According to DFT (PBE), a 2D sheet of SnSSe (remark: doubtful) has an ionization potential of 6.40 eV.

According to PET-OMat-S (machine-learned potential), HfTi2VSi4 [Pmmm] has a mean atomic volume of 15.0 A^3/atom.

At the DFT (r2SCAN) level, NbSe2 [R3m] (8 GPa) shows a DOS within ~0.2 eV of EF of 0.759 states/eV per atom and a Fermi-surface average of vF of 2.929 10⁵ m/s.

According to DFT (PBE), Ag5Ti2F13 [C2/m] (+1.5% biaxial strain in the (001) plane) (remark: doubtful) has an average electron effective mass of 3.35 m_0.